First-principles data

Q: What does HSEsol give for Co_Si in elemental silicon (Si) (lowest formation energy configuration for each q)?
A: The relaxation volume (charge state -2, electron reservoir at the VBM) is -1.7 Å^3, the relaxation volume (charge state -2, electron reservoir at the CBM) is 3.7 Å^3, the change in formation energy per unit tensile biaxial strain in the (001) plane for charge state -2 with the Fermi level at the valence band maximum is 13 meV/% and the first derivative of the defect formation energy with respect to tensile strain, [110] uniaxial stress, q = -2, Fermi level pinned at the top of the valence band is 6 meV/%.

Task: estimate the r²SCAN result for an In atom (with a share of the trapped electrons; neighbours O at 2.02, 2.08, 2.13 and 2.44 Å; nearest metal Zn at 2.72 Å; 2.02 Å from the defect) at an O vacancy (charge 0; the missing O was bonded to 1 In and 3 Zn; nearest metals Zn at 1.5 Å, Zn at 1.6 Å, In at 2.0 Å, Zn at 3.1 Å and Ga at 3.6 Å) in amorphous InGaZnO_x (In/Ga/Zn molar ratio 2/1/2) (remark: not checked against measurements; a learned potential made the glass; with the core hole its sign may differ).
Answer: initial-state contribution to the In 1s binding energy shift from the average over In atoms in the defect-free film 0.25 eV and defect-induced initial-state shift in the In 1s binding energy of the same atom 0.07 eV

Task: estimate the r²SCAN-D4/SMD//B3LYP-D4 result for the aqueous oxidation of the Si-Si bond of SiH(OSiH3)(SiH3)-SiH3 (a cluster model of silicon's native oxide) by HO2⁻ (1 M etchant, +3 explicit H2O, multi-step oxidation) (remark: this method missed its lab check).
Answer: activation free energy at 25 °C (largest rise from the reactants or any earlier minimum) 26.9 kJ/mol and common logarithm of the transition-state theory (TST) rate per bond per second in 1 molar etchant at 25 °C 8.1

Task: estimate the r²SCAN+rVV10//rev-vdW-DF2 result for the reaction Co(Cp)* → Co(cyclo[CCHCHCHCH])* + H* on Co/Si-terminated CoSi(100) precovered with 13.7 Si per nm² (surface cell area 1.17 nm²) (remark: the same calculation in rev-vdW-DF2 missed its lab check on clean surfaces' barriers; the surface itself rearranges; the layer rearranges into a higher form than its reference, and a lower one may exist; the slab's lower magnetic state isn't used).
Answer: activation energy (E_a) relative to the adsorbed reactant state 1.82 eV

Q: What does ωB97M-V//ωB97X-D3(BJ) give for the gas-phase release of a singly charged chlorine cation from RhOCl2⁺ to form RhOCl (remark: not checked against measurements; a ground state's spin is unsure)?
A: The 0 K dissociation energy is 5.00 eV.

Q: What does B2GP-PLYP-D3(BJ)//ωB97X-D3(BJ) give for the unimolecular decomposition of CH2(g) to CH(g) and H(g) (remark: not checked against measurements)?
A: The dissociation energy at 0 K is 4.32 eV.

Q: What does rev-vdW-DF2 give for the band of the O-H stretch of weakly hydrogen-bonded OH bonded to Si (the lower in wavenumber of 2 such; one mode per cell) at the reacting site before the step O-H* + O-MoCl4* → (O)2MoCl3* + HCl (earlier: MoCl5 binds at O-H and loses Cl as HCl) on OH-terminated amorphous SiO2 (4.1 OH nm⁻²) (cell area 1.5 nm²) (remark: such values missed their lab check in r2SCAN+rVV10; one small patch, and a learned potential made the glass)?
A: The harmonic frequency is 3417 cm-1.

Task: estimate the RPBE//r²SCAN+rVV10 result for the etch step *Zr + *OH + HBr(g) → *Zr-Br + H2O(g) (HBr turning OH into H2O) on hydroxylated monoclinic ZrO2(-111), with 2.3 terminal OH, 2.3 bridging OH and 2.3 H2O per nm² (1.33 nm² cell) (remark: not checked against measurements; no saddle was found).
Answer: ΔE_overall (maximum of later-state minus earlier-state energy, incl. desorption) 0.40 eV

Q: What does r²SCAN+rVV10 give for one Ni atom on free-standing monolayer graphene with three missing atoms forming a trivacancy (remark: not checked against measurements; the atom falls into the opening, which then holds it; leaving the opening costs more)?
A: The barrier to cross the sheet from its landing position is 0.00 eV.

Q: What does r²SCAN+rVV10 give for monolayer SnSe in the SnS structure (at -2% biaxial strain, in a form with the cell's two metals shifted opposite ways, on the polar form's lattice) (remark: not checked against measurements)?
A: The total energy minus that of the polar form is 38.70 meV per 4-atom cell.

Task: estimate the LAK on r²SCAN geometries result for an O atom (bonded to 4 Zn; 3.80 Å from the defect) at interstitial H (charge +1; as a hydroxyl; nearest metals Zn at 2.3 Å, Zn at 2.4 Å, Zn at 2.5 Å, Zn at 2.7 Å and Zn at 2.7 Å) in amorphous Ga-Zn oxide (Ga:Zn = 1:5) (remark: such values missed their lab check; a learned potential made the glass; includes a lasting rearrangement of the glass).
Answer: ¹⁷O QCC (C_Q) 2.13 MHz

Q: What does r²SCAN give for an O atom (bonded to 2 In and 1 Ga; 1.88 Å from the defect) at interstitial H (charge -1; as a hydroxyl; nearest metals Zn at 2.5 Å, In at 2.7 Å, In at 2.8 Å, Ga at 2.9 Å and Zn at 2.9 Å) in amorphous InGaZnO_x (In/Ga/Zn molar ratio 2/2/1) (remark: such values missed their lab check; a learned potential made the glass; it may ionize in a larger cell; metals trap two of the electrons, and in HSE06 such forms are almost never as stable as charge +1; includes a lasting rearrangement of the glass; the sign means little, as η is near 1)?
A: The ¹⁷O QCC (C_Q) is -4.10 MHz and the quadrupolar asymmetry parameter η_Q is 0.93.

Q: What does rev-vdW-DF2//r²SCAN+rVV10 give for the reaction CF3C2H4SH → C3H4F3S* + H* (by S-H scission) on a-Al2O3 with a surface OH coverage of 7.2 per nm² (1.11 nm² supercell) (remark: r2SCAN+rVV10 missed its lab check on barriers; a lower path may exist; one patch of a glass that a learned potential made; the slab has a lower form)?
A: The activation barrier relative to the adsorbed state is 0.80 eV and the apparent barrier (transition state vs. separated reactants) is -0.05 eV.

Task: estimate the HSE06 result for an O vacancy near the interface of orthorhombic HfO2(100) on amorphous SiO2 (0.3 Å into the orthorhombic HfO2 from interface 1, total charge +1, reaction: H in the O vacancy → the vacancy + H on a nearby anion) (remark: one path at one site in one model; not checked against measurements).
Answer: forward barrier height 1.25 eV, barrier height for the reverse reaction 0.78 eV and total-energy change from initial to final state 0.47 eV

Q: What does r²SCAN give for O_i–O_i in indium gallium zinc oxide (InGaZnO4) (#10) (Ga and Zn ordered in rows, charge -2, C1 symmetry, atom: the defect's O nearest to Ga, with 2 Ga and 1 Zn as neighbours) (remark: the structure may be metastable in r2SCAN; may depend on the cell's size and k-points)?
A: The maximum eigenvalue of the atom's 3×3 on-site Hessian block (all other atoms frozen) is 33.0 eV/Å², the self-force constant along the middle principal axis with the rest of the lattice frozen is 19.1 eV/Å² and the self-force constant along the softest principal axis with the rest of the lattice frozen is 6.78 eV/Å².

Task: estimate the r²SCAN result for an O atom (neighbours Ga at 1.87 Å (which has 5 O), Zn at 1.97 Å (4 O), In at 2.07 Å (6 O), Zn at 2.32 Å (4 O); 3.83 Å from the defect) at interstitial H (charge -1; as H on metal; nearest metals Zn at 1.7 Å, Zn at 1.7 Å, In at 3.0 Å, In at 3.2 Å and Ga at 3.3 Å) in amorphous InGaZnO_x (In/Ga/Zn molar ratio 3/1/2) (remark: such values missed their lab check; a learned potential made the glass; the structure isn't a minimum in HSE06; usually not the lowest form at this charge; includes a lasting rearrangement of the glass).
Answer: ¹⁷O QCC (C_Q) -2.98 MHz and quadrupolar asymmetry parameter η_Q 0.58